formula, space group, method, remark, "E_mix (ref. CoPd3Ni3 and CoAu3Ni3, both Imm2) [meV atom⁻¹]"
Au2CoNi3Pd, Imm2, HSE06 hybrid DFT, doubtful: it includes the strain energy of another functional's geometry, 18.94
Au5Co2Ni6Pd, C2, HSE06 hybrid DFT, doubtful: it includes the strain energy of another functional's geometry, -4.162